First-principles data

orthorhombic ZrAgRbS3 (Cmcm) was studied in a fit to the RPA's screening (on r2SCAN's bands), where its inverse range of the screening equals 1.25 Å⁻¹.
Within r2SCAN+rVV10, trigonal In2ZnAs2Te (P3m1) is found to have a formation energy of -0.41 eV per atom.
Within r2SCAN, interstitial He in GaAlN2 (Cmmm) is found to have a binding energy of one added He atom of -1.73 eV, a volume that one added He atom takes up of 3.0 Å³ and a change of the cell's net moment with one He atom added of 0.00 μB.
monoclinic Sr2TlCl5 (P21/c) was studied in r2SCAN+rVV10, where its magnetic moment equals 0.00 μB per atom.
tetragonal InBa2O3Cl (P4/nmm) was studied in r2SCAN+rVV10, where its calculated band gap equals 2.69 eV.
orthorhombic MgBa4TeO8 (Cmmm) was studied in r2SCAN+rVV10, where its shear modulus equals 47 GPa and its Young's modulus equals 123 GPa.
Within r2SCAN, a (1 1 0) slab of tetragonal TaThBa2O6 (I4/m) is found to have a work function of 2.15 eV.
Within r2SCAN+rVV10, triclinic NbTeSeI2 (P-1) is found to have a shear modulus of 13 GPa and a Young's modulus of 33 GPa.
A (0 1 0) slab of orthorhombic tin tungstate (Pnna) was studied in r2SCAN (remark: may be polar), where its surface energy equals 1.99 J/m².
The (100) surface of Mn2CrMo2O12 (Pbcn) was studied in r2SCAN, where its ionization energy equals 7.22 eV.
Within r2SCANh, triclinic Fe6Y17SbO36 (P1) (remark: the magnetic order is undecided) is found to have a magnetic moment of 0.50 μB per atom.
tetragonal GaCdCuS3 (I-42d) was studied in r2SCAN, where its formation energy equals -0.72 eV per atom.
Within LDA, tetragonal Sn4PbBa3O12 (P4mm) is found to have a binding energy of a hydrogen-like donor of 3.2 meV, an orbital radius of a hydrogen-like donor of 66.4 Å and a static permittivity that screens a point charge of 34.7.
Within a learned potential, on a structure that the potential relaxed and DFT didn't, hexagonal Pt3Mg2Li (P63/mmc) is found to have a volume by a learned potential, on a structure that it relaxed and DFT didn't of 15.55 Å³ per atom, a formation energy by a learned potential, on a structure that it relaxed and DFT didn't of -0.612 eV per atom and an energy above rivals by a learned potential, on a structure that it relaxed and DFT didn't of 118 meV per atom.
monoclinic Ag2Ge5O8 (P21/c) was studied in r2SCAN, where its volume equals 12.3 Å³ per atom.
monoclinic La2OCl4 (P21/m) was studied in r2SCAN, where its magnetic moment equals 0.00 μB per atom.